Calculated properties

Task: estimate the dielectric-dependent range-separated hybrid r2SCAN result for Bi adsorbed on free-standing monolayer 1T-SnSe$_2$ (remark: a further charge may be stable; a charge is only barely stable).
Answer: q at E$_F$ = E$_{VBM}$ + E$_g$/2 1 e, upper end of the range of stable charges 2 e and lowest stable charge state 0.00 e

Task: estimate the RPBE//r2SCAN+rVV10 result for the reaction O(g) → O(surface) on rhodium (100) surface, bare before adsorption, with 10.5 × 10¹⁴ O atoms/cm² adsorbed (1.15 nm² cell) (remark: r2SCAN+rVV10 missed its lab check; a rebuilt layer, which a real surface needn't reach).
Answer: mean ΔE$_{rxn}$ from zero up to this coverage -4.23 eV

Q: What does PBEsol on rescaled r2SCAN geometries give for a freestanding 1.18-nm-thick (111)-oriented thin film of scandium trialuminide (Al$_3$Sc) (space group Pm$\bar{3}$m, No. 221) (5 atomic layers, with 3.5 O atoms/nm² adsorbed in an ordered layer on the top face, 300 K, current along [1-21]) (remark: not checked against measurements)?
A: The width-normalized ballistic conductance at ΔE$_F$ = -0.2 eV is 5.91 G₀/nm, the width-normalized ballistic conductance at ΔE$_F$ = -0.1 eV is 5.48 G₀/nm, the width-normalized ballistic conductance at ΔE$_F$ = +0.1 eV is 5.37 G₀/nm and the width-normalized ballistic conductance at ΔE$_F$ = +0.2 eV is 5.33 G₀/nm.

Task: estimate the r2SCAN result for the Cl_Si substitutional defect at the (111) twin boundary of MnP-type NiSi (0.88 solute atoms per nm²) (remark: not checked against measurements).
Answer: segregation energy relative to the equivalent site in bulk NiSi (negative if bound), most stable site -0.67 eV

Task: estimate the transition-state theory on HSE06-D3(BJ)//r2SCAN+rVV10 result for the reaction C6H5S* + H2 → PhSH + H* at a full inhibitor layer of benzenethiol (bound by PhSH + OH* → C6H5S* + H2O; 2.7 per nm²) on amorphous Al$_2$O$_3$ surface with an OH density of 7.2 nm⁻² (1.11 nm² cell, gas at 10 Pa) (remark: r2SCAN+rVV10 missed its lab check on layers' densities and losses; one patch of a glass that a learned potential made; the reference surface relaxed to a lower form; the slab has a lower form).
Answer: E$_a$,des of the gaseous product at 250 °C (Arrhenius) 1.07 eV and log10(k$_{des}$/s⁻¹) of the gaseous product at 250 °C 7.6

Q: What does HSE06 on r2SCAN geometries give for a Ga atom (bonded to 4 O; 3.25 Å from the defect) at an O vacancy holding one H (charge +1; as H on metal; the missing O was bonded to 1 In, 1 Ga and 1 Zn; nearest metals Ga at 1.6 Å, In at 2.1 Å, Zn at 2.4 Å, Zn at 3.2 Å and Zn at 3.3 Å) in non-crystalline In–Ga–Zn oxide with [In]:[Ga]:[Zn] = 1:1:2 (remark: such values missed their lab check; a learned potential made the glass)?
A: The ⁷¹Ga quadrupolar coupling constant C_Q is -19.2 MHz.

Q: What does r2SCAN give for a Ga atom (bonded to 4 O; 3.86 Å from the defect) at interstitial H (charge -1; as H on metal; nearest metals Ga at 1.6 Å, Zn at 2.9 Å, Ga at 3.2 Å, In at 3.2 Å and Ga at 3.3 Å) in a-InGaZnO$_4$ (remark: not checked against measurements; a learned potential made the glass; usually not the lowest form at this charge; without the cell's charged background, about 0.2 eV higher per unit of positive charge; with the core hole its sign may differ)?
A: The Ga 1s binding energy shift without final-state effects, relative to the Ga average in the defect-free film is 0.41 eV and the change in the atom's initial-state Ga 1s binding energy on introducing the defect is -0.06 eV.

Q: What does transition-state theory on rev-vdW-DF2//r2SCAN+rVV10 give for the reaction O-H* + Hf(NMe2)4 → O-Hf(NMe2)3* + HNMe2 (Hf(NMe2)4 = tetrakis(dimethylamido)hafnium) at a full inhibitor layer of acetic acid (bound by AcOH + OH* → C2H3O2* + H2O; 3.4 per nm²), less one molecule per cell, on amorphous SiO2 with 4.1 OH per nm² (1.45 nm² cell, gas at 10 Pa) (remark: not checked against measurements; from a constrained structure, not a true saddle; one patch of a glass that a learned potential made; the slab has a lower form; with estimated vibrations)?
A: The log10 of the net rate per site in s⁻¹ at 150 °C, for this reaction in the absence of competing ones is 2.3, the log10 of the net rate per site in s⁻¹ at 250 °C, for this reaction in the absence of competing ones is 0.9 and the log10 of the net rate per site in s⁻¹ at 350 °C, for this reaction in the absence of competing ones is -0.1.

Q: What does rev-vdW-DF2//r2SCAN+rVV10 give for the reaction butanal → C4H7O* + H* (by C-H scission, on the surface's metal atoms) on bare TiN(100) (1.16 nm² cell) (remark: not checked against measurements)?
A: The ΔE$_{rxn}$ (separated reactants → adsorbed products) is -1.03 eV.

Task: estimate the PBEsol + a Boltzmann size-effect model result for C40 tantalum disilicide (averaged over orientations, single crystal with fully diffuse surfaces) (remark: not checked against measurements; its bulk resistivity comes from a calculation that missed its lab check).
Answer: thin-film resistivity at 295 K and 5 nm thickness 55.1 μΩ cm, thin-film resistivity at 295 K and 10 nm thickness 44.6 μΩ cm, thin-film resistivity at 295 K and 20 nm thickness 39.1 μΩ cm and thin-film resistivity at 295 K and 50 nm thickness 35.9 μΩ cm

Q: What does rev-vdW-DF2 with HSE06 band edges give for an interstitial lithium atom in 3C-carborundum (with the pure elements as reservoirs) (remark: a lower state may be missing; not checked against measurements)?
A: The defect formation enthalpy with the Fermi energy at midgap is 0.79 eV and the lowest-formation-energy charge state at midgap is 1 e.

Q: What does rev-vdW-DF2//PBE0-D3(BJ) give for the gas-phase reaction Al(C2H5)2Cp → Al(C2H5)(CH2)Cp + CH3 (remark: not checked against measurements)?
A: The enthalpy change for the reaction at 298 K is 342.2 kJ mol⁻¹.